First-principles data

According to HISS, the (001) surface of KInS in Cmcm (6.0 Å film) has an electron affinity of 2.14 eV.